Simulation summary

- isolated Al⁰–Al⁰ atom pair, lowest electronic state identified: scalar-relativistic r2SCAN highest occupied molecular orbital (HOMO) energy at r = 1.4 Å -5.18 eV, highest occupied molecular orbital (HOMO) energy at r = 1.5 Å -5.23 eV, highest occupied molecular orbital (HOMO) energy at r = 1.6 Å -5.29 eV, highest occupied molecular orbital (HOMO) energy at r = 1.8 Å -5.32 eV, highest occupied molecular orbital (HOMO) energy at r = 2 Å -4.94 eV, highest occupied molecular orbital (HOMO) energy at r = 2.2 Å -4.65 eV
- an isolated pair of neutral Cu and I atoms, lowest electronic state found: scalar-relativistic r2SCAN highest occupied molecular orbital (HOMO) energy at r = 0.3 Å -2.47 eV, highest occupied molecular orbital (HOMO) energy at r = 0.35 Å -4.05 eV, highest occupied molecular orbital (HOMO) energy at r = 0.4 Å -4.75 eV, highest occupied molecular orbital (HOMO) energy at r = 0.45 Å -1.61 eV, highest occupied molecular orbital (HOMO) energy at r = 0.5 Å -3.17 eV, highest occupied molecular orbital (HOMO) energy at r = 0.6 Å -1.96 eV
- pair of neutral Cl and Mo atoms in vacuum, lowest electronic state identified: scalar-relativistic r2SCAN highest occupied molecular orbital (HOMO) energy at r = 0.6 Å -4.67 eV, highest occupied molecular orbital (HOMO) energy at r = 0.7 Å -3.93 eV, highest occupied molecular orbital (HOMO) energy at r = 0.8 Å -4.56 eV, highest occupied molecular orbital (HOMO) energy at r = 0.9 Å -4.60 eV, highest occupied molecular orbital (HOMO) energy at r = 1 Å -3.68 eV, highest occupied molecular orbital (HOMO) energy at r = 1.1 Å -3.74 eV
- pair of neutral Ar and Bi atoms in vacuum, lowest electronic state identified: scalar-relativistic r2SCAN highest occupied molecular orbital (HOMO) energy at r = 0.3 Å -2.88 eV, highest occupied molecular orbital (HOMO) energy at r = 0.35 Å -3.44 eV, highest occupied molecular orbital (HOMO) energy at r = 0.4 Å -2.98 eV, highest occupied molecular orbital (HOMO) energy at r = 0.45 Å -2.01 eV, highest occupied molecular orbital (HOMO) energy at r = 0.5 Å -2.85 eV, highest occupied molecular orbital (HOMO) energy at r = 0.6 Å -3.28 eV
- pair of neutral Mg and Kr atoms in vacuum, lowest electronic state identified: scalar-relativistic r2SCAN highest occupied molecular orbital (HOMO) energy at r = 1.1 Å -3.44 eV, highest occupied molecular orbital (HOMO) energy at r = 1.2 Å -3.55 eV, highest occupied molecular orbital (HOMO) energy at r = 1.3 Å -3.59 eV, highest occupied molecular orbital (HOMO) energy at r = 1.4 Å -3.60 eV, highest occupied molecular orbital (HOMO) energy at r = 1.5 Å -3.59 eV, highest occupied molecular orbital (HOMO) energy at r = 1.6 Å -3.58 eV
- pair of neutral Na and Pb atoms in vacuum, lowest electronic state identified: scalar-relativistic r2SCAN highest occupied molecular orbital (HOMO) energy at r = 0.25 Å -2.84 eV, highest occupied molecular orbital (HOMO) energy at r = 0.3 Å -3.69 eV, highest occupied molecular orbital (HOMO) energy at r = 0.35 Å -5.57 eV, highest occupied molecular orbital (HOMO) energy at r = 0.4 Å -6.10 eV, highest occupied molecular orbital (HOMO) energy at r = 0.45 Å -6.22 eV, highest occupied molecular orbital (HOMO) energy at r = 0.5 Å -6.26 eV
- pair of neutral Zn and Te atoms in vacuum, lowest electronic state identified: scalar-relativistic r2SCAN highest occupied molecular orbital (HOMO) energy at r = 1.3 Å -6.89 eV, highest occupied molecular orbital (HOMO) energy at r = 1.4 Å -6.63 eV, highest occupied molecular orbital (HOMO) energy at r = 1.5 Å -6.42 eV, highest occupied molecular orbital (HOMO) energy at r = 1.6 Å -6.24 eV, highest occupied molecular orbital (HOMO) energy at r = 1.8 Å -5.93 eV, highest occupied molecular orbital (HOMO) energy at r = 2 Å -5.67 eV
- pair of neutral Ar and Pt atoms in vacuum, lowest electronic state identified: scalar-relativistic r2SCAN highest occupied molecular orbital (HOMO) energy at r = 0.7 Å -3.40 eV, highest occupied molecular orbital (HOMO) energy at r = 0.8 Å -5.03 eV, highest occupied molecular orbital (HOMO) energy at r = 0.9 Å -6.60 eV, highest occupied molecular orbital (HOMO) energy at r = 1 Å -6.59 eV, highest occupied molecular orbital (HOMO) energy at r = 1.1 Å -6.20 eV, highest occupied molecular orbital (HOMO) energy at r = 1.2 Å -5.97 eV